Computed values

Ba3SbN (space group R3m); HSE; calculated band gap: 0.9 eV
Ni3CoO4 (space group #65); r²SCAN+U; theoretical density: 6.69 g/cm³; energy above the convex hull of competing phases: 4 meV atom⁻¹